Computed values

Compound & Symmetry & Theory & Result \\
\hline
Hf4 S1 Se5 & #12 & r2SCAN & field gradient Vzz (S) -0.81 ×10²¹ V/m²; field gradient's asymmetry (S) 0.53; quadrupole coupling size (S) 1.36 MHz; highest NQR line (S) 0.710 MHz \\
Mn2FeAl3 & P4/mmm & r2SCAN & field gradient Vzz (Mn) 5.18 ×10²¹ V/m²; field gradient's asymmetry (Mn) 0.00; quadrupole coupling size (Mn) 41.3 MHz; highest NQR line (Mn) 12.4 MHz; field gradient Vzz (Fe) 2.74 ×10²¹ V/m²; field gradient's asymmetry (Fe) 0.00 \\